First-principles data

Compound & Symmetry & Functional & Remark & Maximum zone-center phonon frequency (no LO-TO splitting) [cm-1] \\
\hline
Mo₂Te₆Ti & C2/m & rVV10 & without LO-TO splitting & 254 \\